{"compound": "alpha-BiNbO4", "system": "applied [100]–[010] shear of +1.5%", "method": "GGA-PBEsol", "harmonic average of the effective mass of holes over crystal directions [m_0]": 2.281, "E_strained − E_unstrained [meV atom⁻¹]": 0.292, "stress in shear [GPa]": 0.397}
{"compound": "C3GeO8", "space_group": "C2, #5", "system": "+3% uniaxial strain parallel to [100]", "method": "GGA-PBEsol", "harmonic average of the effective mass of holes over crystal directions [m_0]": 1.986, "E_strained − E_unstrained [meV atom⁻¹]": 2.848, "uniaxial stress (tension positive) [GPa]": 3.822}
{"compound": "In2N5Sc2Y", "space_group": "Imm2, #44", "system": "biaxial ε_∥ = -2%, (001) plane", "method": "optB88-vdW", "harmonic average of the effective mass of holes over crystal directions [m_0]": 0.389}
{"compound": "cubic AlLaO3", "space_group": "Pm-3m, #221", "system": "+2% strain along [110], no Poisson relaxation", "method": "GGA-PBEsol", "remark": "doubtful", "harmonic average of the effective mass of holes over crystal directions [m_0]": 0.893}
{"compound": "GaIn3S2Te2", "space_group": "P3m1, #156", "system": "biaxial ε_∥ = -0.75%, (0001) plane", "method": "PBE+D3(BJ)", "harmonic average of the effective mass of holes over crystal directions [m_0]": 0.467, "E_strained − E_unstrained [meV atom⁻¹]": 0.866, "average in-plane normal stress (+ tensile, − compressive) [GPa]": -0.595}
{"compound": "Ga5AlP6", "space_group": "P3m1", "system": "+2.25% shear strain between [0001] and [1-100]", "method": "GLLB-SC", "remark": "doubtful: the result may have an error that comes from the set-up or the analysis", "harmonic average of the effective mass of holes over crystal directions [m_0]": 0.275}
{"compound": "MgNiTi2O6", "space_group": "R3", "method": "PBEsol+U", "harmonic average of the effective mass of holes over crystal directions [m_0]": 1.808, "maximum spin magnetic moment on a single atom [Bohr magnetons]": 1.742}
{"compound": "Ge2HfN4", "space_group": "Pm, #6", "system": "biaxial ε_∥ = +4.5%, (010) plane", "method": "GGA-PBEsol", "remark": "doubtful", "harmonic average of the effective mass of holes over crystal directions [m_0]": 1.430, "E_strained − E_unstrained [meV atom⁻¹]": 51.44}
{"compound": "CdZnSe2", "space_group": "R3m", "method": "GGA-PBEsol", "harmonic average of the effective mass of holes over crystal directions [m_0]": 0.173}
{"compound": "MgO2Zn", "space_group": "P3m1, #156", "method": "GGA-PBEsol", "harmonic average of the effective mass of holes over crystal directions [m_0]": 1.217}
{"compound": "AuCa2N", "space_group": "Fm-3m, #225", "system": "pressurized to 10 GPa", "method": "r²SCAN", "harmonic average of the effective mass of holes over crystal directions [m_0]": 0.238}
{"compound": "trigonal Se", "lab value": "hole mass 1.4 m_e (trigonal, density-of-states)", "method": "PBE+D3(BJ)", "harmonic average of the effective mass of holes over crystal directions [m_0]": 0.226}
{"compound": "Ga2N5Sc2Y", "space_group": "R3m, #160", "method": "GGA-PBEsol", "harmonic average of the effective mass of holes over crystal directions [m_0]": 0.644}
{"compound": "GeN4Si2", "space_group": "P21/m, #11", "system": "+2% uniaxial strain parallel to [100]", "method": "GFN1-xTB (tight binding)", "harmonic average of the effective mass of holes over crystal directions [m_0]": 2.064, "E_strained − E_unstrained [meV atom⁻¹]": 2.636, "uniaxial stress (tension positive) [GPa]": 3.617}
{"compound": "La2GeI2", "space_group": "R-3m", "method": "LDA (VWN)", "remark": "doubtful", "harmonic average of the effective mass of holes over crystal directions [m_0]": 0.401}
{"compound": "AlAsGa2P2", "space_group": "P3m1, #156", "method": "SCAN", "harmonic average of the effective mass of holes over crystal directions [m_0]": 0.238}
{"compound": "ZrSi2O6", "space_group": "C2", "system": "on the lattice of GeSi2O6", "method": "AM05", "remark": "doubtful", "harmonic average of the effective mass of holes over crystal directions [m_0]": 2.041}
{"compound": "alpha-HgS", "method": "r²SCAN", "remark": "doubtful", "harmonic average of the effective mass of holes over crystal directions [m_0]": 1.017}
{"compound": "cubic perovskite CsCdF3", "space_group": "Pm-3m", "system": "+1.2% uniaxial strain along [001]", "method": "PBE+D3", "remark": "doubtful", "harmonic average of the effective mass of holes over crystal directions [m_0]": 1.134}
{"compound": "NbSe5Ta", "space_group": "Pmm2, #25", "method": "r²SCAN", "harmonic average of the effective mass of holes over crystal directions [m_0]": 0.871}
{"compound": "Ga2InO6Sc", "space_group": "R3, #146", "system": "biaxial ε_∥ = +1%, (0001) plane", "method": "GGA-PBE", "remark": "doubtful", "harmonic average of the effective mass of holes over crystal directions [m_0]": 2.232}
{"compound": "Ga3SeS2", "space_group": "C2/m", "system": "+1.6% biaxial strain in the (010) plane, other dimensions held", "method": "r2SCAN+rVV10", "harmonic average of the effective mass of holes over crystal directions [m_0]": 0.393}
{"compound": "Mg3S2Se", "space_group": "Cm, #8", "method": "SCAN", "remark": "doubtful", "harmonic average of the effective mass of holes over crystal directions [m_0]": 0.838}
{"compound": "AlBGa4N6", "space_group": "P3m1, #156", "method": "GGA-PBEsol", "harmonic average of the effective mass of holes over crystal directions [m_0]": 0.559}